Calculated properties

## (100)-oriented Si slab with a 2×1 reconstruction and every dimer atom singly terminated by Cl, recoil ejection of SiCl from the surface, kick 50° from the outward normal at a random open azimuth to the group SiCl as a whole, which has 3 Si-Si bonds to the surface and whose Si lies 1.94 Å below the highest atom, 1.18 nm² cell at 0 K, one trajectory after a recoil of 8.587 eV
r2SCAN molecular dynamics results
remark: may be off, as the trajectory didn't conserve energy well
polar emission angle of SiCl2 on clearing the surface: 40 deg
in-plane centre-of-mass kinetic energy of the SiCl2 group as it comes free: 0.09 eV
internal (rotational + vibrational) kinetic energy of the ejected SiCl2 as it comes clear: 0.36 eV
kinetic energy E_k of the slab as the SiCl2 comes free of the surface: 1.39 eV
max. displacement in the slab as the SiCl2 group gets clear: 1.94 Å

## amorphous SiO2 surface with a free OH density of 1.4 nm⁻², recoil ejection of Si(OH) from the surface, kick along the outward normal to the group Si(OH) as a whole, which has 3 Si-O bonds to the surface and whose Si lies 1.05 Å below the highest atom, 1.45 nm² cell at 0 K, one trajectory after a recoil of 20.29 eV
r2SCAN molecular dynamics results
remark: a learned potential made the glass
polar emission angle of SiO2(OH) on clearing the surface: 39 deg
in-plane centre-of-mass kinetic energy of the SiO2(OH) group as it comes free: 0.82 eV
internal (rotational + vibrational) kinetic energy of the ejected SiO2(OH) as it comes clear: 2.00 eV
kinetic energy E_k of the slab as the SiO2(OH) comes free of the surface: 2.06 eV
max. displacement in the slab as the SiO2(OH) group gets clear: 1.86 Å

## initially bare amorphous HfO2 surface with O replaced by 2 F (2.5 per nm²), recoil ejection of HfF from the surface, kick along the outward normal to the group HfF as a whole with ligands that it shared with its neighbours, which has 3 Hf-O, 3 Hf-F and 1 F-Hf bonds to the surface and whose Hf lies 2.83 Å below the highest atom, 1.19 nm² cell at 0 K, one trajectory after a recoil of 17.96 eV
r2SCAN molecular dynamics results
remark: may be off, as the trajectory didn't conserve energy well; a learned potential made the glass
polar emission angle of HfF4 on clearing the surface: 18 deg
in-plane centre-of-mass kinetic energy of the HfF4 group as it comes free: 0.12 eV
internal (rotational + vibrational) kinetic energy of the ejected HfF4 as it comes clear: 2.73 eV
kinetic energy E_k of the slab as the HfF4 comes free of the surface: 3.46 eV
max. displacement in the slab as the HfF4 group gets clear: 0.83 Å